Calculated properties

Q: What does PBEsol at r²SCAN's lattice give for nitrogen substituting for oxygen complexed with carbon substituting for aluminum in sapphire (Al2O3) (defect charge 0, C1 point symmetry)?
A: The C–N bond length at the defect is 1.297 Å.

Task: estimate the RPBE at r²SCAN's lattice result for interstitial carbon in wurtzite AlN (Cs-symmetric defect, net charge -2).
Answer: C–N bond length at the defect 1.538 Å

Q: What does r2SCAN give for magnesium substituting for silicon complexed with carbon substituting for silicon in β-N4Si3 (defect charge 0, C1 point symmetry) (remark: further local modes may be missing)?
A: The length of the shortest C–N bond at the defect center is 1.316 Å and the total magnetic moment (spin contribution) is 0 μB.

Q: What does r²SCAN+rVV10 give for a C atom (bonded to 2 N, and to Si of the surface) of intact adsorbed 1,3-dimethylimidazol-2-ylidene on amorphous SiO2 with 4.1 Si-CH3 groups/nm² (surface coverage 0.69 nm⁻²) (remark: one small patch, and a learned potential made the glass)?
A: The C-N bond distance is 1.36 Å, the adsorbate–surface C–Si bond length is 2.02 Å and the height relative to the topmost heavy atom of the surface before adsorption is -1.8 Å.